{"compound": "As4 Be1 Ca1 Si2", "space_group": "I-4", "method": "HSE06", "theoretical direct band gap [eV]": 1.56, "ρ [g/cm3]": 3.68, "E_compound − E_competing phases [meV/atom]": 248}
{"compound": "K4 O12 W3 Zn1", "space_group": "P-1", "method": "HSE06", "theoretical direct band gap [eV]": 6.09, "theoretical band gap including spin-orbit coupling [eV]": 6.08, "ρ [g/cm3]": 4.36, "E_compound − E_competing phases [meV/atom]": -14}
{"compound": "LaPtI", "space_group": "P213", "method": "HSE06", "theoretical direct band gap [eV]": 2.64}
{"compound": "Mn5 O12 V4", "space_group": "C2/c", "method": "r²SCAN+U", "theoretical direct band gap [eV]": 0.65}
{"compound": "Zn2SiO4-III", "space_group": "Pnma", "method": "r2SCAN", "theoretical direct band gap [eV]": 3.36, "lab value": "Zn2SiO4 (willemite, R-3): band gap 5.4 eV"}
{"compound": "BaGa4O7", "space_group": "C2/c", "method": "HSE06", "theoretical direct band gap [eV]": 4.25, "theoretical band gap including spin-orbit coupling [eV]": 4.25}
{"compound": "alpha-Zn2V2O7", "space_group": "C2/c", "method": "HSE06", "theoretical direct band gap [eV]": 4.16}
{"compound": "Ga4 Ge1 S1 Sb2", "space_group": "I-42m", "method": "HSE06", "theoretical direct band gap [eV]": 0.77}